* LiBO2 (P21/c): HSE06 hybrid DFT net spin moment 0.00 μB/atom
* Ni₂Se₄V (#12): r2SCAN meta-GGA net spin moment 0.00 μB/atom
* B₄Ni₅Ta₆ (#71): DFT (PBE) net spin moment 0.04 μB/atom
* Ag2CoF5 (C2/c): DFT (PBEsol) net spin moment 0.00 μB/atom
* F₃LiTi (#221): r2SCAN meta-GGA net spin moment 0.00 μB/atom
* Cs₃F₉Pb₂ (#160): r2SCAN+rVV10 net spin moment 0.00 μB/atom
* Mo₂O₁₆P₄Zn (#114): r2SCAN+U net spin moment 0.00 μB/atom
* BLiRh (#194): r2SCAN meta-GGA net spin moment 0.00 μB/atom